## Co1 Ni2 Se4 [C2/m, #12], (010) surface, 3.6-Å-thick slab
PBEsol results
density of states N(E) averaged over approximately EF ± 0.2 eV: 0.920 states/eV per atom

## Sn1 Ti3 [I4/mmm, #139]
optPBE-vdW results
density of states N(E) averaged over approximately EF ± 0.2 eV: 1.176 states/eV per atom
⟨vF⟩: 2.190 10⁵ m/s

## C1 N3 Nb3 Ti1 [R3m, #160]
r2SCAN results
density of states N(E) averaged over approximately EF ± 0.2 eV: 0.334 states/eV per atom

## La2Y3 [R-3m], (11-20) surface, 5.4 Å film
HSE06 results
density of states N(E) averaged over approximately EF ± 0.2 eV: 1.222 states/eV per atom

## Ag1 Mg2 Y3 [P4/mmm, #123], (110) surface, 5.2-Å-thick slab
BEEF-vdW results
remark: doubtful
density of states N(E) averaged over approximately EF ± 0.2 eV: 1.456 states/eV per atom

## SrHgPb [P63mc]
r2SCAN-L results
remark: doubtful
density of states N(E) averaged over approximately EF ± 0.2 eV: 0.249 states/eV per atom

## Cu3 Ni4 [I4/mmm, #139]
HSE12s results
density of states N(E) averaged over approximately EF ± 0.2 eV: 0.289 states/eV per atom
spin polarisation of the electronic states near the Fermi level: -25.88 %
highest spin moment of any atom: 0.983 μB

## Ge1 Si1 Ti1 [Fdd2, #43], (010) surface, 10.8-Å-thick slab
LDA results
density of states N(E) averaged over approximately EF ± 0.2 eV: 0.713 states/eV per atom

## Ni4 Pd1 [I4/mmm, #139]
HSE06 results
density of states N(E) averaged over approximately EF ± 0.2 eV: 0.381 states/eV per atom
spin polarisation of the electronic states near the Fermi level: -41.28 %
highest spin moment of any atom: 1.111 μB

## Au1 Zn2 Zr1 [Fm-3m, #225], (110) surface, 6.7-Å-thick slab
optB88-vdW results
density of states N(E) averaged over approximately EF ± 0.2 eV: 0.645 states/eV per atom

## Ga1 In6 Sn2 [C2/m, #12], (100) surface, 12.4-Å-thick slab
LDA results
remark: doubtful
density of states N(E) averaged over approximately EF ± 0.2 eV: 0.457 states/eV per atom

## Cu2 In1 Sn1 [Pmmn, #59], (001) surface, 21.3-Å-thick slab
r2SCAN results
density of states N(E) averaged over approximately EF ± 0.2 eV: 0.356 states/eV per atom

## In1 Rh1 Ru1 Ti1 [F-43m, #216], (110) surface, 8.8-Å-thick slab
LDA results
density of states N(E) averaged over approximately EF ± 0.2 eV: 0.594 states/eV per atom

## Pt4 V1 [I4/m, #87], (110) surface, 13.0-Å-thick slab
WC results
density of states N(E) averaged over approximately EF ± 0.2 eV: 1.233 states/eV per atom

## Cl1 Cu1 I1 [P-1, #2], (100) surface, 8.1-Å-thick slab
r2SCAN results
density of states N(E) averaged over approximately EF ± 0.2 eV: 1.071 states/eV per atom

## Co3Ni2Ag [P-6m2]
HSE06 results
density of states N(E) averaged over approximately EF ± 0.2 eV: 0.421 states/eV per atom
spin polarisation of the electronic states near the Fermi level: -47.62 %
highest spin moment of any atom: 2.051 μB